Simulation summary

compound  symmetry  system  theory  remark  formation energy [eV atom⁻¹]
orthorhombic Pd2Ti2SiGe  Pmc21  4 + 4 superlattice  LAK  doubtful: it includes the strain energy of another functional's geometry  -0.66
HfPdNiAl  F-43m  -  RPA@r2SCAN  -  -0.67
tetragonal PdRhLaSbAs  P4/nmm  -  vdW-DF-C09  doubtful: it includes the strain energy of another functional's geometry  -0.92
tetragonal GaInCu2Ag2Sc2  P-4m2  2 + 2 superlattice  PET-MAD-S 1.6 (machine-learned potential)  -  -0.31
Ta3Nb3Te2  R-3  2 + 2 superlattice  N12  -  -0.17
hexagonal YSiGe  P6/mmm  3 + 3 superlattice  PET-OMAD-S (machine-learned potential)  -  -0.58
orthorhombic Cu2V5Ta5  Pmma  2 + 2 superlattice  r2SCAN+SOC  doubtful: it includes the strain energy of another functional's geometry  0.11
monoclinic SnSc4GeS2  P2/c  2 + 2 superlattice  DFT-PBEsol  -  -1.34
tetragonal Pb2RuFeNb2Li2  P-4m2  1 + 1 superlattice  DFT (r2SCAN)  -  -0.01
orthorhombic Pt3Rb2S4  Fmmm  -  MS2  doubtful: it includes the strain energy of another functional's geometry  -0.69
monoclinic niobium diarsenide  C2/m  -  DFT-PBEsol  -  -0.59
orthorhombic Cu2AgI2Br2  Cmm2  1 + 1 superlattice  hybrid DFT (HSE06)  doubtful: it includes the strain energy of another functional's geometry  -0.41
tetragonal CoFeRu4Sc6  P4/mmm  2 + 2 superlattice  hybrid DFT (HSE06)  doubtful: it includes the strain energy of another functional's geometry  -0.55
tetragonal ZrCo2Ge2  I4/mmm  -  DFT-PBEsol  -  -0.56
SrAuSn2  Cmcm  -  DFT (r2SCAN)  -  -0.61
monoclinic AgCuRb4P2  C2/m  1 + 1 superlattice  PET-OMAD-S (machine-learned potential)  -  -0.29